fluorinated anatase TiO2(101), with 5.2 terminal F and 5.2 bridging F per nm², after adsorbing 6.9 HF per nm², 1.16 nm² cell by r2SCAN+rVV10 (remark: a rebuilt layer, which a real surface needn't reach) => mean Bader charge of lifted surface Ti bonded to 3 F from the added atoms, before modification 2.42 e, mean Bader charge after the modification, lifted surface Ti bonded to 3 F of the added atoms 2.48 e, mean length of the intact back bonds to F, O before the modification (lifted surface Ti bonded to 3 F of the added atoms) 1.979 Å, mean length of the intact back bonds to F, O after the modification (lifted surface Ti bonded to 3 F of the added atoms) 2.146 Å